First-principles data

cubic NiSi64 [P-43m], holes; r2SCAN with spin–orbit coupling (remark: The undoped crystal's own electrons and holes change the coefficient by 10 μV/K or more up to 10¹⁸ per cm³ at 600 K and up to 10¹⁹ at 900 K, and the second set's often at heavier doping and lower temperature too. Those values, of which some even have their sign reversed, hang on the gap, and on giving electrons and holes the same relaxation time); absolute Seebeck coefficient S(T = 300 K) at doping level N = 1e+21 cm⁻³: 6 μV/K
cubic In4GeS4 [Pa-3], holes; HSE06; absolute Seebeck coefficient S(T = 300 K) at doping level N = 1e+21 cm⁻³: 52 μV/K
hexagonal SrCuSb [P63/mmc], holes; r2SCAN with spin–orbit coupling (remark: The undoped crystal's own electrons and holes change the coefficient by 10 μV/K or more up to 10¹⁹ per cm³ at 300 K, up to 10¹⁹ at 600 K and up to 10²⁰ at 900 K, and the second set's often at heavier doping and lower temperature too. Those values hang on the overlap, and on giving electrons and holes the same relaxation time. r2SCAN can close a real gap. HSE06 gives these bands a gap of 0.23 eV); absolute Seebeck coefficient S(T = 300 K) at doping level N = 1e+18 cm⁻³: 3 μV/K
orthorhombic Sr2CaAsN [Imma], holes; HSE06 with spin–orbit coupling; absolute Seebeck coefficient S(T = 300 K) at doping level N = 1e+18 cm⁻³: 376 μV/K; absolute Seebeck coefficient S(T = 300 K) at doping level N = 1e+19 cm⁻³: 192 μV/K; absolute Seebeck coefficient S(T = 300 K) at doping level N = 1e+20 cm⁻³: 81 μV/K; absolute Seebeck coefficient S(T = 300 K) at doping level N = 1e+21 cm⁻³: 44 μV/K